First-principles data

| Compound | Symmetry | System | Theory | Result |
|---|---|---|---|---|
| HfAlSe | P4/nmm | - | r2SCAN | N(E) within ~0.2 eV of E_F 0.392 states/eV per atom |
| FeB-type hafnium monosilicide | Pnma | under biaxial strain of +0.5% in the (100) plane | PBEsol | N(E) within ~0.2 eV of E_F 0.220 states/eV per atom; elastic strain energy 0.730 meV per atom; average in-plane stress (tensile positive) 1.435 GPa |
| TiFeNiAl | F-43m | +4.5% biaxial strain in the (001) plane | WC | N(E) within ~0.2 eV of E_F 0.711 states/eV per atom; mean Fermi speed 2.750 10⁵ m/s; spin polarization P close to the Fermi level 4.03 %; largest atomic spin magnetic moment 0.489 μB |
| La4Cd3Ga | R-3m | on the lattice of La4Zn3Ga | PBEsol | N(E) within ~0.2 eV of E_F 1.083 states/eV per atom |
| As₃Ga₄N | Pmm2 | - | SOGGA | N(E) within ~0.2 eV of E_F 0.042 states/eV per atom |
| B₂InLa₂N₂Ni | P-4m2 | - | SCAN | N(E) within ~0.2 eV of E_F 0.317 states/eV per atom |
| delta′-niobium mononitride | P6₃/mmc | under biaxial strain of +0.5% in the (11-20) plane | PBEsol | N(E) within ~0.2 eV of E_F 0.207 states/eV per atom; mean Fermi speed 4.604 10⁵ m/s; elastic strain energy 1.108 meV per atom; average in-plane stress (tensile positive) 3.419 GPa |
| Cu₆PdPt | P4/mmm | fixed PtNiCu₆ cell | HSE06 | N(E) within ~0.2 eV of E_F 0.280 states/eV per atom |
| S₄TiV | P2/m | - | HSE06+D3(BJ) | N(E) within ~0.2 eV of E_F 0.081 states/eV per atom; spin polarization P close to the Fermi level 61.75 %; largest atomic spin magnetic moment 1.070 μB |
| CuIrMoV | Pmmm | - | LDA | N(E) within ~0.2 eV of E_F 0.668 states/eV per atom; mean Fermi speed 4.303 10⁵ m/s |
| CuGe₂La₂Pd | P-6m2 | uniaxial strain ε = +2.4% along [1-100] | MS-PBEl | N(E) within ~0.2 eV of E_F 0.594 states/eV per atom |
| CGe₄Si₅ | I-4m2 | - | LDA+SOC | N(E) within ~0.2 eV of E_F 0.065 states/eV per atom |
| Z-phase TaCrN | P4/nmm | +0.75% biaxial strain in the (001) plane | rMGGAC | N(E) within ~0.2 eV of E_F 0.360 states/eV per atom |
| GaH₆Y | R-3m | - | rSCAN | N(E) within ~0.2 eV of E_F 0.068 states/eV per atom |
| P₄SbY₅ | Immm | [010], [001] shear strain component = +2.25% | r2SCAN | N(E) within ~0.2 eV of E_F 0.098 states/eV per atom; elastic strain energy 1.685 meV per atom; shear stress 0.980 GPa |
| Co₂CuNb | P4/mmm | fixed NbRh₂Cu cell | OFR2 | N(E) within ~0.2 eV of E_F 0.279 states/eV per atom; mean Fermi speed 3.353 10⁵ m/s; largest atomic spin magnetic moment 0.000 μB |
| Cd5Cu | P4/mmm | on the lattice of Au5Cu | r2SCAN | N(E) within ~0.2 eV of E_F 0.291 states/eV per atom |
| germanium diselenide | R-3m | - | TASK | N(E) within ~0.2 eV of E_F 0.277 states/eV per atom; mean Fermi speed 3.891 10⁵ m/s |
| BaGa₂MgZn₂ | P-3m1 | - | OFR2 | N(E) within ~0.2 eV of E_F 0.433 states/eV per atom |
| Co₄MoTi₅ | P4/mmm | - | r2SCAN | N(E) within ~0.2 eV of E_F 0.981 states/eV per atom |
| Au2In | I4/mmm | - | PBEsol | N(E) within ~0.2 eV of E_F 0.326 states/eV per atom; mean Fermi speed 11.24 10⁵ m/s; polycrystalline shear modulus in the Voigt-Reuss-Hill approximation 18.56 GPa; Hill Young's modulus E_H 52.78 GPa; second-order elastic constant C11 113.4 GPa; second-order elastic constant C12 97.52 GPa |
| CSi₃ | C2/m | under biaxial strain of +1.5% in the (001) plane | optB86b-vdW | N(E) within ~0.2 eV of E_F 0.268 states/eV per atom |
| Se₆Sn₂Zr | R-3 | - | rVV10 | N(E) within ~0.2 eV of E_F 0.344 states/eV per atom; polycrystalline shear modulus in the Voigt-Reuss-Hill approximation 12.76 GPa; Hill Young's modulus E_H 33.99 GPa; second-order elastic constant C11 77.76 GPa; second-order elastic constant C12 29.51 GPa; second-order elastic constant C13 22.35 GPa |
| CuPdRhTi | Pmmm | - | rev-vdW-DF2 | N(E) within ~0.2 eV of E_F 0.242 states/eV per atom; mean Fermi speed 3.494 10⁵ m/s |